Calculated properties

Within rev-vdW-DF2, the reaction MoO2(acac)2(g) + 3 Si2H6(g) → Mo(s) + 2 CH2CCHCCH(g) + 6 SiO(g) + 12 H2(g) (acac: acetylacetonate) (remark: this method missed its lab check, putting depositions too far uphill) is found to have an electronic reaction energy of 15.97 eV, a reaction free energy with each gas at 1 bar (200 °C) of 4.07 eV, a reaction free energy with each gas at 1 bar (300 °C) of 1.92 eV and a reaction free energy with each gas at 1 bar (400 °C) of -0.24 eV.

the reaction W((CH3)3CN)2(N(CH3)2)2(g) + CH3CH2OH(g) → W(s) + 2 CH3NCH2(g) + CH3CHO(g) + 2 CH3CN(g) + 4 CH4(g) was studied in RPBE//rev-vdW-DF2 (remark: this method missed its lab check, putting depositions too far uphill), where its electronic reaction energy equals 1.78 eV, its reaction free energy with each gas at 1 bar (200 °C) equals -4.03 eV, its reaction free energy with each gas at 1 bar (300 °C) equals -5.09 eV and its reaction free energy with each gas at 1 bar (400 °C) equals -6.14 eV.

Within RPBE//rev-vdW-DF2, the reaction Cu(hfac)(vtms)(g) + 5/2 H2(g) + 4 O2(g) → Cu(s) + vtms(g) + 5 CO2(g) + 6 HF(g) (hfac: hexafluoroacetylacetonate, vtms: vinyltrimethylsilane, SiC5H12) (remark: this method missed its lab check, putting depositions too far uphill) is found to have an electronic reaction energy of -20.24 eV, a reaction free energy with each gas at 1 bar (200 °C) of -23.34 eV, a reaction free energy with each gas at 1 bar (300 °C) of -24.04 eV and a reaction free energy with each gas at 1 bar (400 °C) of -24.73 eV.

Within optB88-vdW//rev-vdW-DF2, the reaction Ni(iPr-amd)2(g) + 4 SiH2Cl2(g) → NiSi2(s) + 2 SiCl2(g) + 6 C2H4(g) + 4 HCN(g) + 5 H2(g) + 4 HCl(g) (iPr-amd: N,N'-diisopropylacetamidinate) (remark: this method missed its lab check, putting depositions too far uphill) is found to have an electronic reaction energy of 16.57 eV, a reaction free energy with each gas at 1 bar (200 °C) of 3.50 eV, a reaction free energy with each gas at 1 bar (300 °C) of 1.14 eV and a reaction free energy with each gas at 1 bar (400 °C) of -1.21 eV.

the reaction Pt(MeCp)(CH3)3(g) + 41/4 O2(g) → Pt(s) + 9 CO2(g) + 11/2 H2(g) + 5/2 H2O(g) was studied in rev-vdW-DF2 (remark: this method missed its lab check, putting depositions too far uphill), where its electronic reaction energy equals -41.65 eV, its reaction free energy with each gas at 1 bar (200 °C) equals -45.22 eV, its reaction free energy with each gas at 1 bar (300 °C) equals -45.82 eV and its reaction free energy with each gas at 1 bar (400 °C) equals -46.44 eV.

Within rev-vdW-DF2, the reaction W((CH3)3CN)2(N(CH3)2)2(g) + 2 SiCl4(g) + 5 H2(g) → WSi2(s) + 2 CH3C(CH2)CH3(g) + 2 CH3NCH2(g) + 8 HCl(g) + 2 NH3(g) (remark: this method missed its lab check, putting depositions too far uphill) is found to have an electronic reaction energy of 7.65 eV, a reaction free energy with each gas at 1 bar (200 °C) of 2.77 eV, a reaction free energy with each gas at 1 bar (300 °C) of 1.79 eV and a reaction free energy with each gas at 1 bar (400 °C) of 0.81 eV.

the reaction Ni(iPr-dad)2(g) + 6 N2H4(g) → Ni(s) + 16 HCN(g) + 20 H2(g) (iPr-dad: 1,4-diisopropyl-1,4-diazabutadiene) was studied in rev-vdW-DF2 (remark: this method missed its lab check, putting depositions too far uphill), where its electronic reaction energy equals 24.24 eV, its reaction free energy with each gas at 1 bar (200 °C) equals -0.90 eV, its reaction free energy with each gas at 1 bar (300 °C) equals -5.00 eV and its reaction free energy with each gas at 1 bar (400 °C) equals -9.14 eV.

Within optB88-vdW//rev-vdW-DF2, the reaction 1/2 [CoCl2]2(g) + 2 SiH(CH3)3(g) → Co(s) + 2 SiCl(CH3)3(g) + H2(g) (remark: this method missed its lab check, putting depositions too far uphill) is found to have an electronic reaction energy of -2.65 eV, a reaction free energy with each gas at 1 bar (200 °C) of -2.70 eV, a reaction free energy with each gas at 1 bar (300 °C) of -2.70 eV and a reaction free energy with each gas at 1 bar (400 °C) of -2.71 eV.

the reaction Ru(acac)2(CO)2(g) + Al(C2H5)3(g) → RuAl(s) + 3/2 CHCCCH(g) + 3 C2H4(g) + 6 CO(g) + 7 H2(g) (acac: acetylacetonate) was studied in RPBE//rev-vdW-DF2 (remark: this method missed its lab check, putting depositions too far uphill), where its electronic reaction energy equals 14.42 eV, its reaction free energy with each gas at 1 bar (200 °C) equals 1.81 eV, its reaction free energy with each gas at 1 bar (300 °C) equals -0.37 eV and its reaction free energy with each gas at 1 bar (400 °C) equals -2.55 eV.

the reaction ZrCpCl3(g) + 99/16 [Al(CH3)2Cl]2(g) → ZrAl3(s) + 17/4 Al(CH3)2Cp(g) + 41/8 AlCl3(g) + 65/4 H2(g) was studied in RPBE//rev-vdW-DF2 (remark: this method missed its lab check, putting depositions too far uphill), where its electronic reaction energy equals 17.94 eV, its reaction free energy with each gas at 1 bar (200 °C) equals 5.10 eV, its reaction free energy with each gas at 1 bar (300 °C) equals 3.03 eV and its reaction free energy with each gas at 1 bar (400 °C) equals 0.96 eV.

Within RPBE//rev-vdW-DF2, the reaction Co(Me-amd)2(g) + 2 SiH3N(CH3)2(g) → CoSi2(s) + 2 CH3CHNCH3(g) + 2 CH3NCH2(g) + 2 HCN(g) + 5 H2(g) (Me-amd: N,N'-dimethylacetamidinate) (remark: this method missed its lab check, putting depositions too far uphill) is found to have an electronic reaction energy of 2.89 eV, a reaction free energy with each gas at 1 bar (200 °C) of -3.02 eV, a reaction free energy with each gas at 1 bar (300 °C) of -4.05 eV and a reaction free energy with each gas at 1 bar (400 °C) of -5.09 eV.

Within optB88-vdW//rev-vdW-DF2, the reaction Ir(hfac)(CO)2(g) + 9/7 (CH3)3CNH2(g) → Ir(s) + 24/7 C2H2(g) + 9/7 HCN(g) + 4 CO(g) + 1/2 H2(g) + 6 HF(g) (hfac: hexafluoroacetylacetonate) (remark: this method missed its lab check, putting depositions too far uphill) is found to have an electronic reaction energy of 12.74 eV, a reaction free energy with each gas at 1 bar (200 °C) of 2.06 eV, a reaction free energy with each gas at 1 bar (300 °C) of 0.08 eV and a reaction free energy with each gas at 1 bar (400 °C) of -1.91 eV.

Within rev-vdW-DF2, the reaction Cu(P(CH3)3)(acac)(g) + 7 AlH(CH3)2(g) → CuAl2(s) + Al(acac)(CH3)2(g) + 4 Al(CH3)3(g) + P(CH3)3(g) + 7/2 H2(g) (acac: acetylacetonate) (remark: this method missed its lab check, putting depositions too far uphill) is found to have an electronic reaction energy of -5.98 eV, a reaction free energy with each gas at 1 bar (200 °C) of -5.90 eV, a reaction free energy with each gas at 1 bar (300 °C) of -5.91 eV and a reaction free energy with each gas at 1 bar (400 °C) of -5.92 eV.

Within r2SCAN+rVV10//rev-vdW-DF2, the reaction Ru(acac)3(g) + BH3(g) → Ru(s) + BH2OC(CH3)(CHC(CH3)(O))(g) + 1/5 CHCCHCO(g) + 2.433 CH3CHCH2(g) + 19/10 CO2(g) (acac: acetylacetonate) (remark: this method missed its lab check, putting depositions too far uphill) is found to have an electronic reaction energy of -0.64 eV, a reaction free energy with each gas at 1 bar (200 °C) of -3.56 eV, a reaction free energy with each gas at 1 bar (300 °C) of -4.14 eV and a reaction free energy with each gas at 1 bar (400 °C) of -4.71 eV.

Within RPBE//rev-vdW-DF2, the reaction TiF4(g) + 7/2 SiCl4(g) + 15/2 H2(g) → TiSi2(s) + SiHF3(g) + 1/2 SiF2(g) + 14 HCl(g) (remark: this method missed its lab check, putting depositions too far uphill) is found to have an electronic reaction energy of 9.78 eV, a reaction free energy with each gas at 1 bar (200 °C) of 6.96 eV, a reaction free energy with each gas at 1 bar (300 °C) of 6.36 eV and a reaction free energy with each gas at 1 bar (400 °C) of 5.77 eV.

the reaction TiI4(g) + 2 SiHCl3(g) + 2 H2(g) → TiSi(s) + SiCl4(g) + 2 HCl(g) + 4 HI(g) was studied in rev-vdW-DF2 (remark: this method missed its lab check, putting depositions too far uphill), where its electronic reaction energy equals 4.41 eV, its reaction free energy with each gas at 1 bar (200 °C) equals 3.08 eV, its reaction free energy with each gas at 1 bar (300 °C) equals 2.83 eV and its reaction free energy with each gas at 1 bar (400 °C) equals 2.59 eV.

the reaction MoOCl4(g) + 3 SiH3CH3(g) → MoSi2(s) + SiCl4(g) + CO(g) + 6 H2(g) + 2 CH3(g) was studied in RPBE//rev-vdW-DF2 (remark: this method missed its lab check, putting depositions too far uphill), where its electronic reaction energy equals 3.03 eV, its reaction free energy with each gas at 1 bar (200 °C) equals -0.93 eV, its reaction free energy with each gas at 1 bar (300 °C) equals -1.62 eV and its reaction free energy with each gas at 1 bar (400 °C) equals -2.31 eV.

the reaction Ni(iPr-amd)2(g) + 5/2 [AlH(CH3)2]2(g) → NiAl3(s) + 2 Al(iPr-amd)(CH3)2(g) + CH3(g) + 5 CH4(g) (iPr-amd: N,N'-diisopropylacetamidinate) was studied in RPBE//rev-vdW-DF2 (remark: this method missed its lab check, putting depositions too far uphill), where its electronic reaction energy equals -6.22 eV, its reaction free energy with each gas at 1 bar (200 °C) equals -8.43 eV, its reaction free energy with each gas at 1 bar (300 °C) equals -8.92 eV and its reaction free energy with each gas at 1 bar (400 °C) equals -9.40 eV.

the reaction Ti(N(CH3)2)2Cl2(g) + 2 Al(CH3)3(g) + 3/2 H2(g) → TiAl(s) + Al(CH3)Cl2(g) + 2 CH3NCH2(g) + 5 CH4(g) was studied in RPBE//rev-vdW-DF2 (remark: this method missed its lab check, putting depositions too far uphill), where its electronic reaction energy equals -0.84 eV, its reaction free energy with each gas at 1 bar (200 °C) equals -2.56 eV, its reaction free energy with each gas at 1 bar (300 °C) equals -2.93 eV and its reaction free energy with each gas at 1 bar (400 °C) equals -3.29 eV.

Within RPBE//rev-vdW-DF2, the reaction 2 Ru(Me-amd)2(CO)2(g) + 6 SiH3Cl(g) → Ru2Si3(s) + 4 CH3NCCH2(g) + 3 SiCl2(g) + 4 HCN(g) + 4 CO(g) + 15 H2(g) (Me-amd: N,N'-dimethylacetamidinate) (remark: this method missed its lab check, putting depositions too far uphill) is found to have an electronic reaction energy of 15.54 eV, a reaction free energy with each gas at 1 bar (200 °C) of -1.44 eV, a reaction free energy with each gas at 1 bar (300 °C) of -4.43 eV and a reaction free energy with each gas at 1 bar (400 °C) of -7.43 eV.

Within r2SCAN+rVV10//rev-vdW-DF2, the reaction Cu(s) + HI(g) → CuI(s) + 1/2 H2(g) (remark: not checked against measurements) is found to have an electronic reaction energy of -0.72 eV, a reaction free energy with each gas at 1 bar (200 °C) of -0.34 eV, a reaction free energy with each gas at 1 bar (300 °C) of -0.27 eV and a reaction free energy with each gas at 1 bar (400 °C) of -0.20 eV.

Within optB88-vdW//rev-vdW-DF2, the reaction ZrCpCl3(g) + 11/2 SiHCl3(g) + 5/2 H2(g) → ZrSi2(s) + 7/2 SiCl4(g) + 5/2 C2H4(g) + 11/2 HCl(g) (remark: this method missed its lab check, putting depositions too far uphill) is found to have an electronic reaction energy of 5.85 eV, a reaction free energy with each gas at 1 bar (200 °C) of 4.58 eV, a reaction free energy with each gas at 1 bar (300 °C) of 4.27 eV and a reaction free energy with each gas at 1 bar (400 °C) of 3.97 eV.